Simulation summary

Compound, Space group, Case, Method, Remark, Result
6H-perovskite Ba3CaSb2O9 (010) surface, -, "terminated by Ba2O2 (out of Ba2Sb2O2) over 2 O, 2 Sb (out of Ba2Sb2O2) and 4 O, from the bulk band edges", DFT (r2SCAN), -, ionisation energy 4.88 eV
HgTe, F-43m, dilute Pd solute, r²SCAN+rVV10, it replaces Hg, dissolution energy at saturation 1.20 eV; volume change -21.1 Å³ per solute atom
ThNBr, P4/nmm, N vacancy, r²SCAN+rVV10 with HSE06 band edges, further charges may be stable, emission bandwidth at room temperature for hole capture by a center of charge +1 0.44 eV
GdPtSb (111) surface, F-43m, terminated by Sb over Pt, DFT (r2SCAN), -, E_vac − EF 4.96 eV
La4Si2O7Se3, I41/amd, "O vacancy, Wyckoff position 16h (0, 0.03, 0.17)", hybrid DFT (HSE06), further charges may be stable, E(2+/0) - E_VBM 1.45 eV; E_CBM - E(2+/0) 1.87 eV
PrV2Al20 (111) surface, Fd-3m, "terminated by 3 Al over VAl3 and, on the other side, terminated by Pr over 3 Al", DFT (r2SCAN), -, surface energy averaged over both terminations 1.07 J/m^2; tensile surface stress averaged over both faces and all in-plane directions 2.5 N/m
CuNiF4 (010) surface, P21/c, "terminated by 2 F over CuNi, from the bulk band edges", hybrid DFT (HSE06), -, electron affinity χ 4.80 eV
K2NaTlO3, P21/c, "(100) surface, ending in K over Na, from the bulk band edges", hybrid DFT (HSE06), -, ionisation energy 4.04 eV
ZrSnS3, Pnma, S on Sn's site, hybrid DFT (HSE06), further charges may be stable, E(2+/0) - E_VBM 0.42 eV; E_CBM - E(2+/0) 1.11 eV
Rb2TbScTe4, P2/m, Zr atom occupying a Sc lattice site, r²SCAN+rVV10 with HSE06 band edges, -, emission bandwidth at room temperature for hole capture by a center of charge 0 0.27 eV
γ-brass Cu9Ga4, -, Si in dilute solid solution, DFT (r2SCAN), it replaces Cu, dissolution energy at saturation -0.13 eV; volume change 1.1 Å³ per solute atom
Ti2MoSn, P4/mmm, "(100) surface, ending in half a plane of MoSn over 2 Ti", DFT (r2SCAN), -, isotropic surface stress f (tensile positive) 1.5 N/m